Computed values

Compound	Symmetry	Functional	Density of states within about 0.2 eV of the Fermi level [states/eV per atom]
PtSe$_2$ (platinum selenide)	No. 58	SCAN	0.464